Computed values

[BEEF-vdW on rescaled rev-vdW-DF2 geometries] (110) face of copper with one manganese atom incorporated substitutionally in its first atomic layer (remark: the same calculation in rev-vdW-DF2 missed its lab check on pure metals): ΔE_subst with atomic Mn(g) as source and Cu(s) as sink = -2.89 eV, solute segregation energy (zero at the corresponding site 3.7 Å deep, negative where this site is more stable) = 0.04 eV
[HSE06 on r²SCAN geometries] InP (F-43m), in shear on (111) along [1-10], other stresses relaxed (remark: on a coarse k-mesh that may miss the band edges): band-gap energy at the highest point of the r2SCAN stress–strain curve = 0.25 eV